DFT-PBEsol run on In2AsSb (P1), neutral As vacancy (site 2 of 2), 32-atom cell, from the pure elements finished: defect formation energy = 2.1 eV
r2SCAN+D3(BJ)-ATM run on rhombohedral Rh6Al6SiGe2 (R-3) finished: near-Fermi-level density of states (DOS, window half-width ≈ 0.4 eV) = 0.381 states/eV per atom